## InScLa2O6 (No. 14), +2.25% shear strain between [010] and [001]
PBE0 results
theoretical band-gap energy: 5.75 eV

## GaB2N2P (Cm), at 15 GPa
HSE06@PBE results
theoretical band-gap energy: 1.58 eV

## BaSr2Sn3O9 (P4/mmm), +0.8% uniaxial strain along [110]
HSE06@PBE results
theoretical band-gap energy: 2.82 eV

## ordered Sn0.25Ge0.75O2 (No. 3), +2% uniaxial strain along [001], other dimensions held
HSE06@PBE results
theoretical band-gap energy: 3.03 eV